Computed values

Co-Cu-Al compound CoCu6Al7 [P2/m], -1.5% biaxial strain in the (001) plane
functional: DFT-r2SCAN
energy relative to the unstrained cell: 3.337 meV/atom
mean in-plane stress, positive in tension: -3.038 GPa

PdSBr [C2/m], +3% biaxial strain in the (001) plane, other dimensions held
functional: rev-vdW-DF2
energy relative to the unstrained cell: 10.23 meV/atom
mean in-plane stress, positive in tension: 2.282 GPa

La-Fe-Al compound LaFe4Al8 [I4/mmm], -2.25% biaxial strain in the (001) plane, other dimensions held
functional: DFT-PBEsol
energy relative to the unstrained cell: 16.09 meV/atom
mean in-plane stress, positive in tension: -7.970 GPa

Mg2CdZnTe4 (magnesium cadmium zinc telluride) [Cm], -1.5% uniaxial strain along [001]
functional: MACE-MPA-0 (machine-learned potential)
energy relative to the unstrained cell: 0.903 meV/atom
uniaxial stress, positive in tension: -0.567 GPa